Computed values

DFT-r2SCAN run on amorphous In-Ga-Zn oxide (In:Ga:Zn = 5:1:6), In atom (with a share of the trapped electrons; neighbours O at 2.09, 2.09, 2.20 and 2.47 Å; nearest metal Zn at 2.66 Å; 1.92 Å from the defect) at an O vacancy holding one H (charge -1; as H on metal; the missing O was bonded to 2 In and 2 Zn; nearest metals Zn at 1.8 Å, In at 1.9 Å, In at 1.9 Å, Zn at 2.5 Å and Zn at 3.1 Å) (remark: not checked against measurements; a learned potential made the glass; the structure isn't a minimum in HSE06; metals trap two of the electrons, and in HSE06 such forms are almost never as stable as charge +1; without the cell's charged background, about 0.2 eV higher per unit of positive charge; with the core hole its sign may differ) finished: initial-state In 1s binding-energy shift (relative to its element's mean in the defect-free film) = 0.60 eV, initial-state In 1s binding-energy shift (relative to the same atom without the defect) = 0.28 eV
DFT-r2SCAN run on a-InGaZnO (In:Ga:Zn = 3:2:1), In atom (bonded to 5 O; to 6 O without the defect; 3.70 Å from the defect) at an O vacancy holding two H (charge +2; as one H on metal and a hydroxyl; the missing O was bonded to 1 In, 1 Ga and 1 Zn; nearest metals Zn at 1.9 Å, Ga at 1.9 Å, In at 2.3 Å, Ga at 3.3 Å and In at 3.7 Å) (remark: not checked against measurements; a learned potential made the glass; without the cell's charged background, about 0.2 eV higher per unit of positive charge; with the core hole its sign may differ) finished: initial-state In 1s binding-energy shift (relative to its element's mean in the defect-free film) = 0.01 eV, initial-state In 1s binding-energy shift (relative to the same atom without the defect) = 0.10 eV
DFT-r2SCAN run on amorphous InZnO_x (In/Zn = 5/1), In atom (bonded to 5 O; 3.15 Å from the defect) at interstitial H (charge +1; as a hydroxyl; nearest metals In at 2.6 Å, In at 2.8 Å, In at 2.9 Å, In at 2.9 Å and In at 3.1 Å) (remark: not checked against measurements; a learned potential made the glass; without the cell's charged background, about 0.2 eV higher per unit of positive charge; with the core hole its sign may differ) finished: initial-state In 1s binding-energy shift (relative to its element's mean in the defect-free film) = -0.34 eV, initial-state In 1s binding-energy shift (relative to the same atom without the defect) = -0.13 eV
DFT-r2SCAN run on amorphous In-Ga-Zn oxide (In:Ga:Zn = 5:1:3), In atom (bonded to 6 O; 2.97 Å from the defect) at interstitial H (charge +1; as a hydroxyl; nearest metals Zn at 2.4 Å, Ga at 2.4 Å, In at 2.4 Å, In at 2.5 Å and Zn at 2.6 Å) (remark: not checked against measurements; a learned potential made the glass; without the cell's charged background, about 0.2 eV higher per unit of positive charge; with the core hole its sign may differ) finished: initial-state In 1s binding-energy shift (relative to its element's mean in the defect-free film) = -0.24 eV, initial-state In 1s binding-energy shift (relative to the same atom without the defect) = 0.21 eV
DFT-r2SCAN run on amorphous InGaO_x (In/Ga = 2/1), In atom (bonded to 5 O; 3.76 Å from the defect) at an O vacancy holding one H (charge +1; as H on metal; the missing O was bonded to 2 In and 1 Ga; nearest metals Ga at 2.0 Å, In at 2.1 Å, In at 2.2 Å, In at 3.4 Å and In at 3.6 Å) (remark: not checked against measurements; a learned potential made the glass; includes a lasting rearrangement of the glass; without the cell's charged background, about 0.2 eV higher per unit of positive charge; with the core hole its sign may differ) finished: initial-state In 1s binding-energy shift (relative to its element's mean in the defect-free film) = -0.35 eV, initial-state In 1s binding-energy shift (relative to the same atom without the defect) = 0.03 eV
DFT-r2SCAN run on amorphous In-Zn oxide (In:Zn = 2:1), In atom (bonded to 4 O; to 5 O without the defect; 2.03 Å from the defect) at an O vacancy (charge +2; the missing O was bonded to 3 In; nearest metals In at 2.0 Å, In at 2.5 Å, In at 3.4 Å, In at 3.5 Å and In at 3.7 Å) (remark: not checked against measurements; a learned potential made the glass; without the cell's charged background, about 0.2 eV higher per unit of positive charge; with the core hole its sign may differ) finished: initial-state In 1s binding-energy shift (relative to its element's mean in the defect-free film) = 0.55 eV, initial-state In 1s binding-energy shift (relative to the same atom without the defect) = 0.40 eV
DFT-r2SCAN run on amorphous InGaO_x (In/Ga = 1/2), In atom (bonded to 6 O; 2.79 Å from the defect) at interstitial H (charge +1; as a hydroxyl; nearest metals Ga at 2.3 Å, Ga at 2.5 Å, Ga at 2.6 Å, In at 2.8 Å and In at 2.9 Å) (remark: not checked against measurements; a learned potential made the glass; without the cell's charged background, about 0.2 eV higher per unit of positive charge; with the core hole its sign may differ) finished: initial-state In 1s binding-energy shift (relative to its element's mean in the defect-free film) = 0.69 eV, initial-state In 1s binding-energy shift (relative to the same atom without the defect) = 0.12 eV
DFT-r2SCAN run on a-InGaZnO (In:Ga:Zn = 3:1:2), In atom (bonded to 5 O and 1 H; to 6 O without the defect; 1.97 Å from the defect) at an O vacancy holding one H (charge +1; as H on metal; the missing O was bonded to 3 In and 1 Ga; nearest metals Ga at 1.9 Å, In at 2.2 Å, In at 2.3 Å, In at 2.7 Å and Zn at 3.0 Å) (remark: not checked against measurements; a learned potential made the glass; without the cell's charged background, about 0.2 eV higher per unit of positive charge; with the core hole its sign may differ) finished: initial-state In 1s binding-energy shift (relative to its element's mean in the defect-free film) = 0.10 eV, initial-state In 1s binding-energy shift (relative to the same atom without the defect) = 0.31 eV
DFT-r2SCAN run on amorphous InGaO_x (In/Ga = 1/1), In atom (with a share of the trapped electrons; neighbours O at 2.10, 2.13, 2.15 and 2.18 Å; nearest metal In at 2.93 Å; 1.54 Å from the defect) at an O vacancy with one H 3.7 Å away (charge -1; as H on metal; the missing O was bonded to 1 In and 2 Ga; the metals nearest to the vacant site are In at 1.5 Å, In at 2.0 Å, In at 2.4 Å, In at 3.3 Å and Ga at 3.3 Å) (remark: not checked against measurements; a learned potential made the glass; it may ionize in a larger cell; metals trap two of the electrons, and in HSE06 such forms are almost never as stable as charge +1; without the cell's charged background, about 0.2 eV higher per unit of positive charge; with the core hole its sign may differ) finished: initial-state In 1s binding-energy shift (relative to its element's mean in the defect-free film) = 0.07 eV, initial-state In 1s binding-energy shift (relative to the same atom without the defect) = 0.28 eV
DFT-r2SCAN run on In2O3 in the amorphous phase, In atom (bonded to 6 O; 3.21 Å from the defect) at an O vacancy holding two H (charge 0; as two H on metals; the missing O was bonded to 3 In; nearest metals In at 2.2 Å, In at 2.3 Å, In at 2.4 Å, In at 3.2 Å and In at 3.2 Å) (remark: not checked against measurements; a learned potential made the glass; with the core hole its sign may differ) finished: initial-state In 1s binding-energy shift (relative to its element's mean in the defect-free film) = -0.05 eV, initial-state In 1s binding-energy shift (relative to the same atom without the defect) = -0.13 eV
DFT-r2SCAN run on a-InGaZnO (In:Ga:Zn = 10:1:1), In atom (bonded to 5 O; 2.79 Å from the defect) at an O vacancy with one H 2.7 Å away (charge -1; as H on metal; the missing O was bonded to 3 In; the metals nearest to the vacant site are Ga at 1.6 Å, In at 2.1 Å, In at 2.1 Å, In at 2.2 Å and In at 3.9 Å) (remark: not checked against measurements; a learned potential made the glass; it may ionize in a larger cell; metals trap two of the electrons, and in HSE06 such forms are almost never as stable as charge +1; without the cell's charged background, about 0.2 eV higher per unit of positive charge; with the core hole its sign may differ) finished: initial-state In 1s binding-energy shift (relative to its element's mean in the defect-free film) = 0.19 eV, initial-state In 1s binding-energy shift (relative to the same atom without the defect) = 0.05 eV
DFT-r2SCAN run on a-InGaZnO (In:Ga:Zn = 2:1:3), In atom (neighbours O at 2.08, 2.19, 2.20, 2.28, 2.29 and 2.48 Å; nearest metal Zn at 3.05 Å), defect-free quenched configuration #6 (remark: not checked against measurements; a learned potential made the glass) finished: initial-state In 1s binding-energy shift (relative to its element's mean in the defect-free film) = 0.29 eV
DFT-r2SCAN run on amorphous In-Ga-Zn oxide (In:Ga:Zn = 1:4:1), In atom (with a share of the trapped electrons; neighbours O at 2.19, 2.22, 2.23, 2.37 and 2.49 Å; nearest metal Zn at 2.61 Å; 3.01 Å from the defect) at interstitial H (charge -1; as a hydroxyl; nearest metals Ga at 2.2 Å, Ga at 2.7 Å, Ga at 2.7 Å, Ga at 2.8 Å and In at 3.0 Å) (remark: not checked against measurements; a learned potential made the glass; metals trap two of the electrons, and in HSE06 such forms are almost never as stable as charge +1; includes a lasting rearrangement of the glass; without the cell's charged background, about 0.2 eV higher per unit of positive charge; with the core hole its sign may differ) finished: initial-state In 1s binding-energy shift (relative to its element's mean in the defect-free film) = -0.36 eV, initial-state In 1s binding-energy shift (relative to the same atom without the defect) = 0.09 eV
DFT-r2SCAN run on amorphous In-Ga oxide (In:Ga = 3:1), In atom (bonded to 6 O; 3.09 Å from the defect) at interstitial H (charge -1; as H on metal; nearest metals In at 1.8 Å, In at 1.9 Å, In at 3.0 Å, In at 3.1 Å and In at 3.1 Å) (remark: not checked against measurements; a learned potential made the glass; usually not the lowest form at this charge; without the cell's charged background, about 0.2 eV higher per unit of positive charge; with the core hole its sign may differ) finished: initial-state In 1s binding-energy shift (relative to its element's mean in the defect-free film) = -0.03 eV, initial-state In 1s binding-energy shift (relative to the same atom without the defect) = 0.01 eV
DFT-r2SCAN run on amorphous InGaZnO4 (cooled at 3 K/ps), In atom (bonded to 6 O; 3.44 Å from the defect) at an O vacancy with one H 2.3 Å away (charge -1; as H on metal; the missing O was bonded to 2 In and 1 Ga; the metals nearest to the vacant site are Ga at 1.4 Å, In at 1.8 Å, In at 2.2 Å, Ga at 3.3 Å and Zn at 3.5 Å) (remark: not checked against measurements; a learned potential made the glass; metals trap two of the electrons, and in HSE06 such forms are almost never as stable as charge +1; without the cell's charged background, about 0.2 eV higher per unit of positive charge; with the core hole its sign may differ) finished: initial-state In 1s binding-energy shift (relative to its element's mean in the defect-free film) = -0.17 eV, initial-state In 1s binding-energy shift (relative to the same atom without the defect) = -0.01 eV
DFT-r2SCAN run on a-InGaZnO (In:Ga:Zn = 2:1:1), In atom (bonded to 6 O; 2.77 Å from the defect) at interstitial H (charge -1; as H on metal; nearest metals In at 1.8 Å, In at 2.1 Å, In at 2.8 Å, Ga at 3.1 Å and In at 3.2 Å) (remark: not checked against measurements; a learned potential made the glass; usually not the lowest form at this charge; without the cell's charged background, about 0.2 eV higher per unit of positive charge; with the core hole its sign may differ) finished: initial-state In 1s binding-energy shift (relative to its element's mean in the defect-free film) = 0.38 eV, initial-state In 1s binding-energy shift (relative to the same atom without the defect) = 0.13 eV
DFT-r2SCAN run on a-InGaZnO (In:Ga:Zn = 1:2:1), In atom (bonded to 5 O; to 6 O without the defect; 2.32 Å from the defect) at an O vacancy holding one H (charge -1; as H on metal; the missing O was bonded to 2 In, 1 Ga and 1 Zn; nearest metals Zn at 1.9 Å, In at 2.3 Å, In at 2.3 Å, Ga at 2.5 Å and In at 3.4 Å) (remark: not checked against measurements; a learned potential made the glass; it may ionize in a larger cell; metals trap two of the electrons, and in HSE06 such forms are almost never as stable as charge +1; without the cell's charged background, about 0.2 eV higher per unit of positive charge; with the core hole its sign may differ) finished: initial-state In 1s binding-energy shift (relative to its element's mean in the defect-free film) = 0.13 eV, initial-state In 1s binding-energy shift (relative to the same atom without the defect) = 0.44 eV
DFT-r2SCAN run on a-InGaZnO (In:Ga:Zn = 4:1:1), In atom (bonded to 6 O and 1 H; to 7 O without the defect; 2.06 Å from the defect) at an O vacancy holding two H (charge 0; as two H on metals; the missing O was bonded to 3 In and 1 Zn; nearest metals In at 2.2 Å, Zn at 2.2 Å, In at 2.3 Å, In at 2.5 Å and Ga at 3.2 Å) (remark: not checked against measurements; a learned potential made the glass; with the core hole its sign may differ) finished: initial-state In 1s binding-energy shift (relative to its element's mean in the defect-free film) = 0.10 eV, initial-state In 1s binding-energy shift (relative to the same atom without the defect) = 0.06 eV
DFT-r2SCAN run on amorphous In-Ga-Zn oxide (In:Ga:Zn = 3:1:1), In atom (bonded to 4 O and 1 H; to 5 O without the defect; 1.79 Å from the defect) at an O vacancy holding one H (charge +1; as H on metal; the missing O was bonded to 2 In and 2 Zn; nearest metals Zn at 1.5 Å, In at 2.2 Å, In at 2.3 Å, Zn at 2.3 Å and Zn at 3.4 Å) (remark: not checked against measurements; a learned potential made the glass; without the cell's charged background, about 0.2 eV higher per unit of positive charge; with the core hole its sign may differ) finished: initial-state In 1s binding-energy shift (relative to its element's mean in the defect-free film) = 0.33 eV, initial-state In 1s binding-energy shift (relative to the same atom without the defect) = 0.18 eV
DFT-r2SCAN run on amorphous InZnO_x (In/Zn = 1/2), In atom (neighbours O at 2.05, 2.13, 2.14, 2.17 and 2.26 Å; nearest metal Zn at 3.18 Å; 2.47 Å from the defect) at interstitial H (charge +1; as a hydroxyl; nearest metals In at 2.5 Å, In at 2.5 Å, In at 2.6 Å, In at 2.7 Å and In at 3.5 Å) (remark: not checked against measurements; a learned potential made the glass; includes a lasting rearrangement of the glass; without the cell's charged background, about 0.2 eV higher per unit of positive charge; with the core hole its sign may differ) finished: initial-state In 1s binding-energy shift (relative to its element's mean in the defect-free film) = 0.22 eV, initial-state In 1s binding-energy shift (relative to the same atom without the defect) = 0.45 eV
DFT-r2SCAN run on a-InGaZnO (In:Ga:Zn = 2:3:1), In atom (bonded to 5 O; to 6 O without the defect; 3.72 Å from the defect) at an O vacancy holding one H (charge +1; as H on metal; the missing O was bonded to 1 In, 2 Ga and 1 Zn; nearest metals Ga at 1.8 Å, Zn at 2.2 Å, In at 2.4 Å, Ga at 3.1 Å and Zn at 3.5 Å) (remark: not checked against measurements; a learned potential made the glass; includes a lasting rearrangement of the glass; without the cell's charged background, about 0.2 eV higher per unit of positive charge; with the core hole its sign may differ) finished: initial-state In 1s binding-energy shift (relative to its element's mean in the defect-free film) = 0.15 eV, initial-state In 1s binding-energy shift (relative to the same atom without the defect) = 0.23 eV
DFT-r2SCAN run on amorphous InZnO_x (In/Zn = 1/1), In atom (with a share of the trapped electrons; neighbours O at 2.10, 2.16, 2.24 and 2.61 Å; H at 2.42 Å; nearest metal Zn at 2.63 Å; 1.6 Å from the defect) at an O vacancy with one H 2.0 Å away (charge -1; as H on metal; the missing O was bonded to 1 In and 3 Zn; the metals nearest to the vacant site are In at 1.6 Å, Zn at 1.9 Å, Zn at 2.1 Å, Zn at 2.6 Å and Zn at 3.3 Å) (remark: not checked against measurements; a learned potential made the glass; it may ionize in a larger cell; metals trap two of the electrons, and in HSE06 such forms are almost never as stable as charge +1; without the cell's charged background, about 0.2 eV higher per unit of positive charge; with the core hole its sign may differ) finished: initial-state In 1s binding-energy shift (relative to its element's mean in the defect-free film) = 0.00 eV, initial-state In 1s binding-energy shift (relative to the same atom without the defect) = 0.05 eV